First-principles data

Ba2H2AtCl (P4mm, No. 99) | GGA-PBEsol (remark: doubtful: the cell and its end members may not have kept one structure) | mixing enthalpy with respect to P4/nmm BaHAt and P4/nmm BaHCl 30.33 meV atom⁻¹